Formula & Space group & Case & Method & E$_{exf}$ (HSE06+TS) [meV/Å^2] \\
\hline
aluminum arsenite (AlAsO$_3$) & R$\bar{3}$ & scheme: MBD-FI, parts: layers & HSE06+TS (on r²SCAN+rVV10's structures) & 21.3 \\
Ni$_2$TaTe$_2$ & Pnma & scheme: MBD-FI, parts: layers & HSE06+TS (on r²SCAN+rVV10's structures) & 39.24 \\
In$_3$Te$_4$ & R$\bar{3}$m & scheme: MBD-FI, parts: layers & HSE06+TS & 19.5 \\
Mg$_4$NiO$_6$H$_2$ & R$\bar{3}$m & scheme: MBD-FI, parts: layers & HSE06+TS (on r²SCAN+U+rVV10's structures) & 75.2 \\